Simulation summary

formula; symmetry; system; functional; near-Fermi-level density of states (DOS, window half-width ≈ 0.4 eV) [states/eV per atom]
Ca₂Rh₄NiB₄; Fmmm; Zr_{Ca} center, 1-in-8 replacement; r2SCAN+SOC; 0.231